NbCoNiRh in Pmmm / r2SCAN / reflectivity at 450 nm: 66 % / reflectivity at 550 nm: 65 % / reflectivity at 633 nm: 66 % / reflectivity at 650 nm: 66 %
Y2RhPd in P4/mmm / r2SCAN / reflectivity at 450 nm: 40 % / reflectivity at 550 nm: 41 % / reflectivity at 633 nm: 55 % / reflectivity at 650 nm: 58 %
Pt4CuZn5 in P4/mmm / r2SCAN / reflectivity at 450 nm: 52 % / reflectivity at 550 nm: 62 % / reflectivity at 633 nm: 66 % / reflectivity at 650 nm: 67 %
LaRhAl5 in P4/mmm / r2SCAN / reflectivity at 450 nm: 54 % / reflectivity at 550 nm: 50 % / reflectivity at 633 nm: 55 % / reflectivity at 650 nm: 55 %
Ba2PdCu3Ge4 in P-4m2 / r2SCAN / reflectivity at 450 nm: 34 % / reflectivity at 550 nm: 55 % / reflectivity at 633 nm: 62 % / reflectivity at 650 nm: 62 %
Y2Pd2Pt4P in I4/mmm / r2SCAN / reflectivity at 450 nm: 49 % / reflectivity at 550 nm: 49 % / reflectivity at 633 nm: 49 % / reflectivity at 650 nm: 50 %
LaMgAgGe2 in I-4m2 / r2SCAN / reflectivity at 450 nm: 49 % / reflectivity at 550 nm: 49 % / reflectivity at 633 nm: 48 % / reflectivity at 650 nm: 47 %
LaCuAlGe2 in I-4m2 / r2SCAN / reflectivity at 450 nm: 51 % / reflectivity at 550 nm: 56 % / reflectivity at 633 nm: 55 % / reflectivity at 650 nm: 55 %